DFT results

| crystal | functional | reaction energy of the hop [eV] |
|---|---|---|
| silicon atom jump along Si(0)-Si(II)-O at a thick interface between Si(001) and SiO₂ (model A, entry 18, with Si-Si distance 2.41 Å and Si-O-Si angle 135°) under an applied strain of -3.0% | HSE06 (CP2K, on relaxed structures, arrangements: 3, auxiliary basis: admm-tz2p) | 0.270 |